Simulation summary

(10-10) MgZn2-type EuMg2 surface, thickness t = 5.4 Å | HSE06 | electronic DOS in a window of about ±0.2 eV centered on the Fermi energy 0.725 states/eV per atom | DOS spin polarization near EF 5.97 % | highest spin moment of any atom 7.121 μB
Cr4SnS8 (F-43m), (001) surface, 15.0 Å film | HSE06 | highest spin moment of any atom 2.984 μB
monoclinic Zn2Cd2S3Te (Pm), point defect Zn_Cd⁰ (next to 3 S and 1 Te), 32-atom supercell, elemental reference states | HSE06 (remark: doubtful: it includes the strain energy of another functional's geometry) | E_form -0.35 eV
B2 AlIr, point defect Li_Ir, substituted fraction x = 1/16 | AM05 (remark: doubtful: it includes the strain energy of another functional's geometry) | substitution energy 0.86 eV